Simulation summary

Compound	Symmetry	System	experimental value	Functional	WF [eV]
Sb	Imma	(112) surface	Sb (amorphous): work function = 4.55 eV	r2SCAN+D4	4.5
FeNi2Zn	Fm-3m	(111) surface	-	DFT (r2SCAN)	4.5